Relaxed structures from a DFT study of these cases:
- Fe on Ga's site with added H near the interface of amorphous HfO2 on amorphous InGaZnO4
- Fe on Ga's site near the interface of amorphous HfO2 on amorphous InGaZnO4

They can include metastable forms and reference structures, such as a clean host or a free molecule. Learned potentials proposed many of the starting structures, and made any amorphous part.

A periodic cell (FeGa19HHf40In20O160Zn20), relaxed in r2SCAN:
261
Lattice="11 0 0 0 11 0 0 0 26.3517" pbc="T T T"
O 7.84 1.048 0.057
O 6.014 8.392 0.128
In 1.697 9.318 0.229
O 4.351 5.693 0.412
O 5.155 0.081 0.453
Ga 0.843 4.33 0.721
O 3.402 8.254 0.653
In 9.501 2.155 0.882
O 10.351 5.59 0.853
Zn 5.206 2.02 0.999
O 0.179 7.949 1.133
O 7.598 9.779 1.537
Zn 6.915 7.469 1.618
O 7.136 5.41 1.699
In 4.822 9.55 1.809
In 1.851 1.045 1.891
In 9.66 9.534 1.865
O 0.714 10.285 1.852
O 0.711 2.83 1.975
O 1.803 5.343 2.022
Zn 7.24 0.593 2.087
O 3.623 2.163 2.204
Ga 8.969 5.5 2.183
In 3.613 6.566 2.178
O 8.727 7.429 2.317
O 6.588 2.412 2.357
Ga 0.631 6.775 2.502
O 9.2 3.664 2.61
O 9.228 0.867 2.656
O 5.29 7.727 2.82
O 3.182 10.458 2.796
Zn 2.956 3.776 2.965
Zn 6.179 4.191 2.955
O 1.984 7.818 3.141
O 5.806 10.843 3.401
O 4.498 4.886 3.507
O 10.419 5.919 3.636
Ga 1.631 9.619 3.558
Zn 4.201 0.941 3.708
Zn 8.161 2.438 3.84
In 0.069 3.837 3.775
O 10.247 9.254 3.93
O 1.196 0.595 4.093
In 9.028 7.562 4.527
In 10.162 0.326 4.593
O 1.948 3.936 4.635
O 7.562 5.939 4.609
In 5.679 7.072 4.788
Ga 6.766 10.308 4.849
O 6.771 3.231 5.021
O 3.574 6.683 5.047
O 7.183 8.574 4.996
O 8.125 0.593 5.214
O 10.117 2.614 5.151
O 3.719 1.743 5.407
O 2.091 9.436 5.405
In 3.558 4.685 5.709
Zn 5.46 2.076 6.016
Ga 7.197 4.745 5.969
In 1.994 0.569 6.09
Ga 2.914 7.967 6.12
O 5.905 0.008 6.342
O 5.537 5.47 6.434
O 9.839 7.479 6.48
O 10.925 10.713 6.511
O 4.681 8.367 6.752
Zn 0.286 8.788 6.807
Ga 10.613 3.012 6.887
Ga 7.782 0.905 7.052
O 0.075 4.723 7.367
O 1.722 7.432 7.385
O 0.984 1.893 7.541
O 8.293 4.863 7.456
Ga 4.788 10.054 7.473
O 6.533 2.2 7.638
Ga 9.761 6.03 7.563
O 3.077 10.697 7.743
O 9.217 2.1 7.751
O 3.129 4.326 7.807
Zn 5.422 6.88 7.824
O 8.474 10.524 8.039
Zn 1.677 5.673 8.197
In 10.399 0.384 8.511
Zn 2.187 2.742 8.735
O 7.017 7.311 8.845
O 0.571 9.516 8.841
In 7.852 3.333 8.979
O 5.651 10.388 9.046
Zn 5.586 1.312 9.235
O 10.288 6.624 9.304
In 7.575 9.203 9.311
Ga 2.365 9.926 9.303
O 4.503 6.215 9.383
O 4.054 2.448 9.455
Ga 4.314 4.346 9.556
O 3.753 8.809 9.864
O 6.197 4.31 10.062
O 2.082 5.714 10.122
Ga 10.93 8.271 10.072
O 7.128 1.799 10.271
O 9.939 0.823 10.499
O 9.176 3.885 10.47
O 2.128 0.183 10.566
O 1.527 2.825 10.595
In 6.391 6.363 10.608
Ga 3.19 7.168 10.581
O 9.301 8.9 10.629
Ga 9.682 5.623 10.754
Fe 4.914 9.936 10.876
O 1.458 8.117 11.116
O 6.717 9.629 11.204
In 8.082 0.403 11.443
In 3.266 1.747 11.375
O 3.681 4.178 11.549
Ga 1.709 4.431 11.464
Zn 0.494 0.386 11.574
O 8.234 6.364 11.598
Zn 6.506 3.053 11.82
O 10.994 5.09 11.922
O 4.674 6.864 11.901
O 5.207 1.615 12.202
In 9.736 3.107 12.376
O 4.363 9.621 12.619
In 8.837 8.501 12.68
O 0.044 9.836 12.7
Ga 4.46 5.26 12.81
O 7.945 2.077 12.924
Ga 1.084 8.33 13
O 10.935 1.61 13.137
O 6.174 4.544 13.104
H 5.016 1.578 13.151
O 2.75 1.016 13.293
Zn 5.593 8.378 13.295
O 8.323 10.516 13.308
O 1.575 3.943 13.401
O 2.084 6.702 13.427
O 10.496 7.338 13.357
Zn 7.788 5.785 13.599
O 7.264 7.653 13.677
O 9.457 4.545 13.941
Hf 0.329 5.6 14.064
Zn 3.369 10.312 14.1
Zn 10.332 10.862 14.107
Hf 1.578 2.182 14.367
O 4.221 5.461 14.634
O 1.917 8.887 14.697
Hf 7.607 0.965 14.764
O 5.776 2.276 15.081
Hf 3.035 7.123 15.236
O 4.75 8.203 15.162
Hf 5.685 4.256 15.349
O 0.815 0.372 15.545
O 7.362 5.24 15.554
O 9.137 10.98 15.656
O 8.631 2.427 15.765
O 3.038 2.656 15.784
O 0.29 2.926 15.796
O 1.718 5.585 15.831
O 10.283 6.042 15.825
O 6.203 10.864 15.754
O 3.538 10.681 16.022
Hf 9.179 4.367 16.132
Hf 4.586 1.291 16.502
Hf 10.256 1.323 16.719
Hf 5.77 9.076 16.692
Hf 1.304 9.731 16.693
O 7.481 8.154 16.885
O 2.382 7.858 17.084
O 10.793 8.292 17.091
Hf 1.825 3.436 17.349
O 5.423 4.336 17.298
Hf 0.597 6.428 17.394
O 10.86 4.33 17.614
O 5.028 7.425 17.824
O 8.282 4.714 17.905
O 10.505 10.631 17.898
O 5.852 1.506 18.044
Hf 6.706 6.163 18.137
Hf 9.026 8.843 18.089
O 1.021 1.893 18.306
O 3.461 2.358 18.256
O 2.295 10.274 18.29
O 9.316 2.027 18.366
O 2.096 5.194 18.519
O 5.115 9.923 18.515
O 7.956 10.462 18.618
Hf 3.53 8.521 18.98
Hf 5.214 3.266 19.132
O 8.085 7.261 19.151
Hf 9.777 3.864 19.282
O 10.566 6.145 19.266
Hf 2.524 0.874 19.613
Hf 9.592 0.469 19.677
O 5.793 5.361 19.674
O 1.64 7.809 19.656
Hf 6.271 0.259 19.751
O 9.95 8.902 19.967
O 6.82 2.564 20.166
O 4.524 1.283 20.343
Hf 1.357 5.795 20.334
O 8.576 4.86 20.501
O 0.478 0.228 20.564
O 0.424 4.031 20.636
O 4.235 7.629 20.632
O 2.948 9.966 20.584
O 9.629 2.283 20.805
O 4.152 3.852 20.766
Hf 9.231 6.773 20.851
O 8.049 0.218 20.978
Hf 0.768 9.158 21.006
O 2.236 2.029 21.312
O 5.944 9.925 21.441
Hf 4.646 5.741 21.571
Hf 7.556 3.564 21.744
O 0.133 7.034 21.718
Hf 0.353 2.272 21.862
O 7.876 7.842 21.862
O 2.519 5.947 21.953
Hf 4.138 9.239 22.231
Hf 4.101 2.346 22.285
O 6.479 5.21 22.264
Hf 7.848 9.793 22.412
O 10.038 9.577 22.546
O 2.039 8.703 22.576
O 3.988 0.24 22.819
O 8.916 5.606 22.844
O 6.136 2.443 22.86
O 5.046 7.389 23.07
O 4.111 4.297 23.184
O 8.683 2.891 23.299
O 0.572 0.829 23.428
Hf 1.499 6.968 23.422
O 0.383 3.423 23.503
Hf 7.229 6.711 23.544
O 8.478 0.103 24.028
O 7.205 8.752 24.126
O 3.225 2.135 24.271
Hf 9.644 4.438 24.365
Hf 10.369 10.422 24.361
O 6.087 0.306 24.549
O 3.933 9.274 24.49
Hf 7.264 2.005 24.582
O 0.068 6.034 24.575
O 2.921 6.344 24.68
Hf 4.091 0.251 24.85
O 5.869 5.841 24.87
O 0.584 8.638 24.877
Hf 1.164 2.07 24.983
Hf 3.954 4.34 25.149
O 8.475 6.346 25.241
Hf 4.554 7.421 25.288
O 8.189 3.615 25.638
O 5.521 3.056 25.718
Hf 7.234 10.024 25.792
O 10.766 0.803 25.906
O 10.711 3.335 25.912
Hf 10.134 7.278 25.855
O 9.27 9.246 25.906
O 2.222 3.692 26
O 2.349 0.392 26.1
Zn 6.77 4.81 26.257

A periodic cell (FeGa19HHf40In20O160Zn20, charge +3, net moment 1 μB), relaxed in r2SCAN:
261
Lattice="11 0 0 0 11 0 0 0 26.3517" pbc="T T T"
O 7.824 1.023 0.059
O 6.008 8.383 0.118
In 1.706 9.333 0.231
O 5.159 0.078 0.464
O 4.34 5.713 0.458
Ga 0.914 4.368 0.711
O 3.395 8.237 0.717
In 9.462 2.185 0.835
O 10.418 5.646 0.924
Zn 5.23 2.023 0.979
O 0.17 8.017 1.111
Zn 6.969 7.529 1.611
O 7.599 9.766 1.552
O 7.162 5.439 1.695
In 4.819 9.575 1.829
O 0.723 10.335 1.849
In 1.888 1.062 1.899
O 1.909 5.45 1.934
In 9.677 9.582 1.853
O 0.887 2.937 2.043
Zn 7.234 0.587 2.087
O 3.678 2.149 2.214
Ga 8.989 5.527 2.239
O 6.62 2.44 2.335
O 8.767 7.459 2.346
In 3.587 6.691 2.428
Ga 0.605 6.773 2.422
O 9.245 3.678 2.601
O 9.217 0.909 2.66
O 5.357 7.774 2.836
Zn 2.911 3.771 2.894
Zn 6.142 4.216 2.872
O 3.174 10.435 2.857
O 1.891 7.836 3.197
O 4.479 4.886 3.484
O 5.835 10.87 3.456
O 10.451 5.935 3.648
Ga 1.547 9.64 3.583
Zn 4.203 0.935 3.721
Zn 8.136 2.489 3.779
In 0.089 3.866 3.803
O 10.314 9.328 3.932
O 1.196 0.638 4.11
In 9.12 7.616 4.534
In 10.157 0.409 4.589
O 1.985 4.023 4.621
O 7.643 6.003 4.603
In 5.806 7.18 4.802
Ga 6.801 10.373 4.911
O 6.798 3.277 5.02
O 3.673 6.81 4.974
O 7.284 8.655 5.057
O 10.175 2.666 5.212
O 8.149 0.657 5.279
O 3.75 1.719 5.431
O 2.009 9.436 5.463
In 3.633 4.769 5.602
Ga 7.247 4.802 5.938
Zn 5.484 2.149 5.977
In 1.992 0.633 6.082
Ga 2.965 8.017 6.125
O 5.587 5.553 6.391
O 5.974 0.073 6.455
O 9.927 7.527 6.488
O 10.905 10.762 6.521
Zn 0.368 8.824 6.745
O 4.709 8.488 6.756
Ga 10.647 3.091 6.939
Ga 7.786 0.999 7.097
O 8.316 4.935 7.449
O 1.827 7.454 7.45
O 0.069 4.786 7.504
Ga 4.784 10.155 7.521
O 1.025 1.957 7.591
Ga 9.758 6.129 7.621
O 6.526 2.325 7.651
O 3.199 4.323 7.682
O 3.048 10.738 7.736
O 9.22 2.198 7.8
Zn 5.521 6.987 7.754
Zn 1.744 5.644 8.145
O 8.376 10.703 8.269
In 10.417 0.429 8.448
O 7.112 7.398 8.743
Zn 2.232 2.654 8.87
O 0.575 9.598 8.922
In 7.838 3.459 8.957
Zn 5.585 1.466 9.169
Ga 2.371 9.873 9.249
O 5.475 10.517 9.226
Ga 4.315 4.492 9.283
O 4.5 6.344 9.267
O 10.194 6.719 9.381
In 7.423 9.296 9.418
O 4.09 2.617 9.566
O 3.686 8.7 9.845
O 6.163 4.463 10.024
O 2.357 5.319 10.127
Ga 10.833 8.379 10.129
O 7.131 1.806 10.338
O 10.337 0.984 10.415
In 6.303 6.631 10.576
Ga 3.108 7.04 10.566
O 2.95 10.994 10.616
O 8.896 3.963 10.703
O 9.209 9.131 10.669
O 1.61 2.558 10.791
Ga 9.594 5.691 10.821
O 1.388 7.904 11.05
Fe 4.544 9.955 10.964
O 6.193 8.866 11.127
In 8.582 0.646 11.363
H 6.048 0.928 11.373
Zn 0.876 0.685 11.639
In 3.566 1.867 11.58
Ga 1.699 4.262 11.614
O 8.163 6.51 11.624
Zn 6.905 3.423 11.711
O 5.256 0.568 11.822
O 10.993 5.106 11.862
O 4.521 6.732 11.901
O 3.545 3.912 12.108
O 4.001 9.412 12.519
O 0.341 9.98 12.516
In 9.833 3.258 12.58
In 8.643 8.468 12.653
O 7.969 2.159 12.866
Ga 4.476 5.211 12.92
Ga 1.093 8.34 12.943
O 8.176 10.529 13.025
O 2.625 1.002 13.244
O 10.815 1.574 13.175
O 6.22 4.562 13.151
Zn 5.459 8.28 13.22
O 10.435 7.471 13.321
O 2.034 6.699 13.443
O 1.215 3.89 13.532
Zn 7.724 5.868 13.772
O 7.15 7.698 13.812
Zn 10.334 10.743 13.947
O 9.376 4.682 14.006
Hf 0.269 5.716 14.135
Zn 3.216 10.306 14.131
Hf 1.484 2.114 14.488
Hf 7.465 0.975 14.622
O 4.269 5.51 14.735
O 1.85 8.874 14.704
O 5.694 2.268 15.05
O 4.673 8.316 15.085
Hf 3.014 7.141 15.258
Hf 5.694 4.237 15.411
O 9.025 10.916 15.392
O 0.713 0.337 15.5
O 8.47 2.395 15.695
O 7.343 5.256 15.704
O 6.132 10.841 15.692
O 2.93 2.642 15.812
O 1.66 5.645 15.815
O 0.13 2.833 15.885
O 10.227 6.04 15.901
O 3.397 10.741 16.008
Hf 9.199 4.304 16.212
Hf 4.565 1.266 16.501
Hf 10.045 1.199 16.582
Hf 5.809 9.021 16.657
Hf 1.285 9.735 16.715
O 7.502 8.081 16.896
O 2.395 7.871 17.098
O 10.802 8.268 17.13
O 5.396 4.268 17.332
Hf 0.611 6.42 17.45
Hf 1.79 3.375 17.46
O 10.886 4.341 17.643
O 5.04 7.374 17.75
O 10.501 10.619 17.812
O 5.868 1.455 18.024
O 8.307 4.643 17.969
Hf 6.741 6.117 18.117
Hf 9.027 8.766 18.123
O 3.483 2.28 18.235
O 9.338 2.01 18.291
O 2.279 10.26 18.312
O 2.117 5.155 18.544
O 5.133 9.88 18.455
O 1.038 1.964 18.584
O 7.988 10.429 18.558
Hf 3.553 8.494 18.969
Hf 5.229 3.206 19.133
O 8.097 7.2 19.178
Hf 9.827 3.811 19.315
O 10.582 6.113 19.315
Hf 9.652 0.443 19.63
Hf 2.553 0.843 19.639
Hf 6.311 0.224 19.718
O 5.845 5.308 19.685
O 1.662 7.766 19.651
O 9.969 8.888 19.972
O 6.845 2.505 20.153
O 4.556 1.257 20.344
Hf 1.383 5.763 20.372
O 0.502 0.163 20.585
O 8.635 4.802 20.567
O 4.282 7.595 20.618
O 2.996 9.915 20.58
O 4.158 3.826 20.747
O 0.442 4.019 20.713
O 9.687 2.213 20.757
O 8.096 0.166 20.919
Hf 9.249 6.727 20.898
Hf 0.793 9.115 21.008
O 2.262 1.982 21.349
O 5.966 9.913 21.423
Hf 4.673 5.714 21.542
Hf 7.515 3.543 21.726
O 0.161 7.016 21.744
Hf 0.378 2.221 21.86
O 7.866 7.814 21.877
O 2.557 5.95 21.978
Hf 4.162 9.225 22.219
Hf 4.119 2.304 22.263
O 6.485 5.201 22.323
Hf 7.878 9.784 22.391
O 2.068 8.684 22.582
O 10.038 9.55 22.565
O 3.999 0.212 22.824
O 6.142 2.402 22.86
O 8.94 5.674 22.9
O 4.128 4.269 23.141
O 5.069 7.372 23.117
O 8.686 2.905 23.246
Hf 1.515 6.963 23.441
O 0.607 0.812 23.453
O 0.388 3.391 23.515
Hf 7.227 6.733 23.562
O 8.489 0.126 24.002
O 7.234 8.755 24.124
O 3.27 2.143 24.276
Hf 9.704 4.402 24.318
Hf 10.378 10.422 24.357
O 6.091 0.278 24.549
O 3.899 9.271 24.521
Hf 7.289 1.96 24.552
O 0.066 6.032 24.596
O 2.925 6.311 24.728
Hf 4.1 0.253 24.852
O 0.591 8.637 24.878
Hf 1.183 2.07 25.008
O 5.776 5.79 24.994
Hf 4.009 4.265 25.072
O 8.423 6.336 25.317
Hf 4.506 7.459 25.299
O 8.273 3.547 25.626
O 5.572 3.037 25.697
Hf 7.235 10.01 25.794
O 10.749 0.839 25.911
Hf 10.125 7.285 25.858
O 9.27 9.26 25.903
O 10.765 3.374 25.952
O 2.282 3.687 25.999
O 2.355 0.405 26.106
Zn 6.974 4.843 26.221

A periodic cell (FeGa19HHf40In20O160Zn20, charge +3, net moment 1 μB), relaxed in r2SCAN:
261
Lattice="11 0 0 0 11 0 0 0 26.3517" pbc="T T T"
O 7.786 1.012 0.066
O 5.961 8.375 0.136
In 1.671 9.329 0.226
O 5.122 0.07 0.462
O 4.282 5.714 0.462
Ga 0.88 4.354 0.722
O 3.353 8.233 0.721
In 9.422 2.175 0.843
O 10.381 5.632 0.914
Zn 5.201 2.013 0.993
O 0.14 8.006 1.112
Zn 6.928 7.519 1.63
O 7.565 9.754 1.559
O 7.121 5.428 1.709
In 4.786 9.563 1.832
O 0.696 10.326 1.847
In 1.864 1.051 1.902
In 9.645 9.573 1.858
O 1.871 5.435 1.951
Zn 7.206 0.577 2.096
O 0.863 2.926 2.051
O 3.65 2.138 2.228
Ga 8.954 5.514 2.233
O 6.602 2.431 2.334
O 8.735 7.446 2.343
Ga 0.576 6.769 2.426
In 3.558 6.668 2.451
O 9.218 3.668 2.601
O 9.196 0.892 2.657
Zn 2.882 3.755 2.919
Zn 6.122 4.197 2.909
O 5.317 7.764 2.86
O 3.148 10.43 2.861
O 1.866 7.825 3.202
O 4.447 4.864 3.497
O 5.804 10.86 3.454
O 10.42 5.927 3.646
Ga 1.525 9.629 3.581
Zn 4.178 0.93 3.736
Zn 8.119 2.474 3.789
In 0.065 3.864 3.803
O 10.286 9.311 3.933
O 1.176 0.618 4.114
In 9.087 7.599 4.537
In 10.141 0.392 4.593
O 7.606 5.992 4.611
O 1.955 4.001 4.651
In 5.768 7.166 4.832
Ga 6.776 10.356 4.902
O 6.767 3.263 5.017
O 3.631 6.765 4.993
O 7.257 8.64 5.055
O 10.154 2.65 5.198
O 8.13 0.636 5.267
O 3.73 1.715 5.45
O 1.989 9.417 5.458
In 3.614 4.721 5.638
Ga 7.226 4.781 5.943
Zn 5.468 2.12 6.022
In 1.975 0.595 6.085
Ga 2.933 7.993 6.127
O 5.95 0.042 6.446
O 5.558 5.516 6.402
O 9.906 7.515 6.492
O 10.879 10.747 6.535
Zn 0.337 8.818 6.747
O 4.691 8.433 6.762
Ga 10.661 3.076 6.917
Ga 7.802 0.975 7.085
O 8.326 4.913 7.428
O 0.072 4.773 7.487
O 1.802 7.46 7.468
Ga 4.771 10.113 7.508
O 1.021 1.927 7.576
O 6.558 2.286 7.648
Ga 9.761 6.112 7.622
O 3.033 10.683 7.734
O 9.245 2.168 7.773
O 3.204 4.28 7.756
Zn 5.445 6.914 7.796
Zn 1.746 5.634 8.15
O 8.373 10.675 8.269
In 10.403 0.437 8.481
Zn 2.329 2.646 8.738
O 7.082 7.339 8.725
In 7.9 3.442 8.945
O 0.546 9.615 8.95
Zn 5.729 1.361 9.227
Ga 2.359 9.818 9.25
O 5.492 10.435 9.203
O 4.484 6.228 9.332
Ga 4.397 4.368 9.43
O 10.18 6.726 9.391
In 7.437 9.229 9.384
O 4.168 2.47 9.473
O 3.689 8.639 9.816
O 6.245 4.428 10.031
O 2.164 5.435 10.108
Ga 10.812 8.38 10.147
O 7.245 1.859 10.3
O 10.216 0.992 10.466
In 6.324 6.586 10.581
Ga 3.087 7.018 10.566
O 2.953 10.931 10.618
O 1.66 2.517 10.706
O 8.995 3.954 10.656
O 9.187 9.132 10.721
Ga 9.639 5.674 10.839
Fe 4.571 9.876 10.93
O 1.388 7.971 11.055
O 6.2 8.808 11.096
In 8.432 0.535 11.391
Zn 0.836 0.725 11.512
In 3.613 1.793 11.471
Ga 1.735 4.242 11.495
O 3.74 3.966 11.64
O 8.19 6.476 11.633
O 5.383 0.482 11.676
Zn 6.891 3.296 11.708
O 0.026 5.049 11.903
O 4.51 6.731 11.905
In 9.853 3.188 12.507
O 4.051 9.412 12.524
O 0.455 10.073 12.526
H 5.503 0.295 12.616
In 8.655 8.464 12.735
Ga 4.46 5.149 12.829
O 8.068 2.109 12.896
Ga 1.123 8.398 12.942
O 6.178 4.458 13.103
O 8.117 10.496 13.13
O 0.131 1.716 13.169
Zn 5.437 8.179 13.207
O 3.044 1.066 13.35
O 10.479 7.488 13.291
O 1.633 4.014 13.419
O 2.032 6.783 13.467
Zn 7.693 5.775 13.637
O 7.135 7.617 13.787
O 9.43 4.652 13.944
Zn 10.719 10.894 14.046
Hf 0.317 5.693 14.067
Zn 3.286 10.286 14.221
Hf 1.805 2.26 14.395
O 4.208 5.488 14.623
Hf 7.757 0.971 14.735
O 1.866 8.93 14.753
O 5.961 2.27 15.105
O 4.667 8.265 15.059
Hf 2.995 7.135 15.272
O 9.41 0.057 15.416
Hf 5.58 4.211 15.397
O 1.039 0.391 15.578
O 7.252 5.229 15.574
O 8.811 2.47 15.735
O 3.295 2.798 15.761
O 0.56 2.905 15.816
O 1.676 5.586 15.815
O 10.245 6.078 15.808
O 6.469 10.85 15.798
O 3.891 10.636 16.04
Hf 9.081 4.446 16.153
Hf 4.762 1.32 16.518
Hf 5.681 9.132 16.635
Hf 10.402 1.4 16.709
Hf 1.145 9.678 16.765
O 7.364 8.098 16.941
O 2.264 7.839 17.097
O 10.674 8.237 17.153
O 5.396 4.334 17.342
Hf 1.909 3.452 17.369
Hf 0.542 6.395 17.411
O 10.797 4.29 17.566
O 4.896 7.424 17.731
O 10.511 10.642 17.833
O 8.218 4.749 17.929
O 5.936 1.506 18.092
Hf 6.622 6.198 18.116
Hf 8.919 8.773 18.134
O 3.505 2.317 18.233
O 2.298 10.254 18.235
O 1.055 1.906 18.295
O 9.335 2.006 18.33
O 2.053 5.19 18.523
O 5.121 9.893 18.53
O 7.948 10.447 18.608
Hf 3.485 8.509 18.974
Hf 5.233 3.267 19.171
O 8.005 7.24 19.206
Hf 9.752 3.845 19.283
O 10.523 6.106 19.273
Hf 9.569 0.455 19.642
Hf 2.536 0.851 19.585
O 5.741 5.397 19.693
O 1.601 7.801 19.674
Hf 6.261 0.206 19.765
O 9.905 8.873 19.978
O 6.83 2.617 20.212
O 4.536 1.278 20.346
Hf 1.314 5.783 20.358
O 0.457 0.199 20.532
O 8.57 4.843 20.53
O 0.405 4.006 20.637
O 4.21 7.638 20.642
O 2.937 9.965 20.566
O 4.111 3.848 20.75
O 9.636 2.242 20.777
Hf 9.19 6.751 20.87
O 8.034 0.188 20.966
Hf 0.717 9.151 21.018
O 2.223 1.994 21.284
O 5.924 9.9 21.463
Hf 4.603 5.743 21.552
O 0.089 6.998 21.738
Hf 0.342 2.23 21.844
Hf 7.525 3.608 21.795
O 7.853 7.806 21.925
O 2.487 5.954 21.967
Hf 4.096 9.235 22.225
Hf 4.082 2.319 22.256
O 6.407 5.226 22.324
Hf 7.828 9.784 22.422
O 2.006 8.69 22.569
O 10.016 9.568 22.55
O 3.953 0.226 22.821
O 6.103 2.44 22.883
O 8.832 5.557 22.899
O 4.061 4.28 23.141
O 5.008 7.381 23.128
O 8.666 2.854 23.297
O 0.571 0.814 23.437
Hf 1.457 6.965 23.437
O 0.355 3.396 23.504
Hf 7.169 6.719 23.582
O 8.449 0.095 24.023
O 7.173 8.744 24.143
O 3.23 2.15 24.27
Hf 9.662 4.381 24.345
Hf 10.346 10.421 24.362
O 6.053 0.27 24.544
O 3.842 9.28 24.523
Hf 7.241 1.956 24.568
O 0.001 6.036 24.574
O 2.867 6.323 24.728
Hf 4.063 0.26 24.852
O 0.549 8.633 24.877
Hf 1.147 2.066 24.998
O 5.725 5.787 25.005
Hf 3.963 4.263 25.072
O 8.381 6.34 25.314
Hf 4.453 7.463 25.307
O 5.523 3.034 25.709
O 8.225 3.546 25.657
Hf 7.195 10.002 25.805
O 10.714 0.827 25.901
Hf 10.082 7.28 25.864
O 9.233 9.25 25.909
O 10.732 3.353 25.959
O 2.239 3.688 25.995
O 2.319 0.411 26.104
Zn 6.91 4.828 26.242
